DFT results

Formula  Space group  System  Theory  Result  observed
α-quartz SiO2  P3121  (0001) surface, 7.3 Å film  DFT (PBEsol)  surface energy γ 2.4 J/m2  SiO2 (quartz, P3121): mean surface energy = 0.78 J/m² (powder)
SnGe2Se3  Cm  -  DFT-LDA  theoretical minimum direct band gap 0.239 eV  -
trigonal FeCoNi(11-20)  P3m1  t_film = 6.1 Å  EAM (force field)  surface energy γ 2.0 J/m2  -
SnGeC2Si8  Cm  -  DFT (PBE)  density of states within about 0.4 eV of the Fermi energy 0.185 states/eV per atom; frequency of the highest optical mode at Γ in the computed cell 664.0 cm^-1  -